Simulation summary

[scalar-relativistic PBE0] neutral Sr atom interacting with a neutral Re atom in vacuum, lowest electronic state found, relative to the separated-atom limit (remark: not checked against measurements; lacks spin-orbit coupling, which matters here): interaction energy (1.8 Å apart) = 5.785 eV, interaction energy (2 Å apart) = 2.030 eV, interaction energy (2.2 Å apart) = 0.626 eV, interaction energy (2.4 Å apart) = 0.094 eV, interaction energy (2.6 Å apart) = 0.006 eV